Calculated properties

| Formula | System | Theory | Remark | Thermodynamic charge transition level ε(+2/0) above the valence-band maximum of bixbyite In₂O₃ [eV] |
|---|---|---|---|---|
| O vacancy near the interface of amorphous Al₂O₃ on cubic bixbyite In₂O₃(001) | distance to interface 2 = 0.0 Å, in a-Al₂O₃, nearest neighbors 2 × Al, 2 × In | HISS | one site in one model; the defect moves or rebonds away from this site; includes a wider rearrangement of the stack; not converged with the cell's size; a lower structure may be missing; the same calculation in HSE06 missed its lab check | 3.29 |